## AlSb, Al-site B (BAl), uncharged
r2SCAN results
isotropic on-site force constant of B: 8.1 eV/Å²

## GaAs, B interstitial (Bᵢ), charge state +1
r2SCAN results
on-site force constant of B along the softest direction: 9.9 eV/Å²
on-site IFC of B (intermediate axis): 9.9 eV/Å²
largest eigenvalue of the on-site force-constant matrix of B: 18.6 eV/Å²

## BN (F-43m)
HSE06 results
isotropic on-site force constant of B: 34.8 eV/Å²

## AlN, B interstitial (Bᵢ), charge state +3
r2SCAN results
on-site force constant of B along the softest direction: 15.7 eV/Å²
on-site IFC of B (intermediate axis): 33.9 eV/Å²
largest eigenvalue of the on-site force-constant matrix of B: 33.9 eV/Å²

## bixbyite In2O3 (Ia-3), interstitial B, charge +3
r2SCAN results
on-site force constant of B along the softest direction: 23.5 eV/Å²
on-site IFC of B (intermediate axis): 29.6 eV/Å²
largest eigenvalue of the on-site force-constant matrix of B: 32.3 eV/Å²

## 4H-SiC (P63mc), B on Si's site, 4H polytype, hexagonal (h) Si site, charge -1
HSE06 results
on-site force constant of B along the softest direction: 16.2 eV/Å²
on-site IFC of B (intermediate axis): 16.9 eV/Å²
largest eigenvalue of the on-site force-constant matrix of B: 16.9 eV/Å²

## MgO, O-site B (BO), +3 charge state, B relaxes to an interstitial-like position next to the vacated site
PBEsol results
on-site force constant of B along the softest direction: 22.3 eV/Å²
on-site IFC of B (intermediate axis): 25.4 eV/Å²
largest eigenvalue of the on-site force-constant matrix of B: 25.4 eV/Å²